First-principles data

According to HSEsol, W2Ti2S7Se [P3m1, trigonal] (under biaxial strain of -1.5% in the (0001) plane) has an electronic density of states near the Fermi level (within about 0.4 eV) of 0.137 states/eV per atom.

According to GGA-PBEsol, Ge3Se4O2 [P1, triclinic] (under biaxial strain of -1.2% in the (010) plane) (remark: without LO-TO splitting) has a highest optical phonon frequency at Γ of 755 cm⁻¹.